{"compound": "monoclinic Ba2La2O2S2Se", "space_group": "C2/m", "method": "SevenNet-0 (machine-learned potential)", "vt (polycrystal) [km/s]": 1.963, "Debye temperature derived from elastic moduli [K]": 215.4}
{"compound": "Pd8SnGe", "space_group": "C2/m", "method": "MACE-MPA-0 (machine-learned potential)", "vt (polycrystal) [km/s]": 2.001, "Debye temperature derived from elastic moduli [K]": 260.2}
{"compound": "TaV3WRu", "space_group": "Imm2", "method": "PET-OMat-S (machine-learned potential)", "vt (polycrystal) [km/s]": 2.658, "Debye temperature derived from elastic moduli [K]": 362.1}
{"compound": "MgHgS2", "space_group": "Pmn21", "method": "HISS", "vt (polycrystal) [km/s]": 1.580, "Debye temperature derived from elastic moduli [K]": 187.6}
{"compound": "Ti2GeSi", "space_group": "Amm2", "method": "PBEsol", "vt (polycrystal) [km/s]": 3.110, "Debye temperature derived from elastic moduli [K]": 404.2}
{"compound": "InAl4BiSb4", "space_group": "Cm", "method": "PBEsol", "vt (polycrystal) [km/s]": 2.288, "Debye temperature derived from elastic moduli [K]": 242.3}
{"compound": "GaPS2Se2", "space_group": "C2", "method": "PBEsol", "vt (polycrystal) [km/s]": 2.016, "Debye temperature derived from elastic moduli [K]": 231.1}
{"compound": "SrIn5Pd2", "space_group": "Immm", "method": "PBEsol", "vt (polycrystal) [km/s]": 1.900, "Debye temperature derived from elastic moduli [K]": 222.5}
{"compound": "monoclinic B2Cu2SSe2Te", "space_group": "C2", "method": "optPBE-vdW", "vt (polycrystal) [km/s]": 2.883, "Debye temperature derived from elastic moduli [K]": 364.9}
{"compound": "triclinic AlBa2Ga3O8", "space_group": "P1", "method": "MACE-MPA-0 (machine-learned potential)", "vt (polycrystal) [km/s]": 2.733, "Debye temperature derived from elastic moduli [K]": 358.4}
{"compound": "Mg2Hg4Te5Se", "space_group": "Cm", "method": "PBEsol", "vt (polycrystal) [km/s]": 1.408, "Debye temperature derived from elastic moduli [K]": 147.2}
{"compound": "tetragonal As4MgSn2Zn", "space_group": "I-4", "method": "PET-OMAD-S (machine-learned potential)", "vt (polycrystal) [km/s]": 2.204, "Debye temperature derived from elastic moduli [K]": 246.7}
{"compound": "orthorhombic CoP4Ru3Y2", "space_group": "C222", "method": "PET-OMat-S (machine-learned potential)", "vt (polycrystal) [km/s]": 3.490, "Debye temperature derived from elastic moduli [K]": 466.0}
{"compound": "tetragonal Co2GeSiTa8", "space_group": "P422", "method": "PET-OMat-S (machine-learned potential)", "vt (polycrystal) [km/s]": 2.432, "Debye temperature derived from elastic moduli [K]": 321.1}
{"compound": "orthorhombic Cu3Ni3Sn2", "space_group": "Fmmm", "method": "PBEsol", "vt (polycrystal) [km/s]": 2.376, "Debye temperature derived from elastic moduli [K]": 337.9}
{"compound": "orthorhombic CuGeY2", "space_group": "Amm2", "method": "HSE06", "vt (polycrystal) [km/s]": 2.987, "Debye temperature derived from elastic moduli [K]": 347.0}
{"compound": "orthorhombic Ca4CdSi4Zn3", "space_group": "Imm2", "method": "PBEsol", "vt (polycrystal) [km/s]": 3.288, "Debye temperature derived from elastic moduli [K]": 392.2}
{"compound": "cubic Cl3HRb4", "space_group": "Pm-3m", "method": "PET-OMAD-S (machine-learned potential)", "vt (polycrystal) [km/s]": 1.780, "Debye temperature derived from elastic moduli [K]": 182.3}
{"compound": "monoclinic GaIn3S2SeTe", "space_group": "Pm", "method": "PET-MAD-S 1.6 (machine-learned potential)", "vt (polycrystal) [km/s]": 1.754, "Debye temperature derived from elastic moduli [K]": 193.3}
{"compound": "orthorhombic Ag3AlGa2Li3Sc3", "space_group": "Imm2", "method": "MACE-MPA-0 (machine-learned potential)", "vt (polycrystal) [km/s]": 2.418, "Debye temperature derived from elastic moduli [K]": 313.5}
{"compound": "SnPb3Ge8", "space_group": "Cm", "method": "r²SCAN", "vt (polycrystal) [km/s]": 1.771, "Debye temperature derived from elastic moduli [K]": 194.5}
{"compound": "orthorhombic ordered Si0.5Ge0.125Sn0.375", "space_group": "Pmm2", "method": "PBEsol", "vt (polycrystal) [km/s]": 2.937, "Debye temperature derived from elastic moduli [K]": 331.0}
{"compound": "orthorhombic BeCd4Te5", "space_group": "Imm2", "method": "PBEsol", "vt (polycrystal) [km/s]": 1.705, "Debye temperature derived from elastic moduli [K]": 180.5}
{"compound": "Hf2TiRu3Al6", "space_group": "Imm2", "method": "PBEsol", "vt (polycrystal) [km/s]": 2.328, "Debye temperature derived from elastic moduli [K]": 316.9}